Simulation summary

Compound & Space group & System & Functional & Cleaving energy [J/m^2] \\
\hline
Hf1 Se1 Te1 & No. 12 & ultrathin sheet, 2 monolayers & rVV10 & 0.41 \\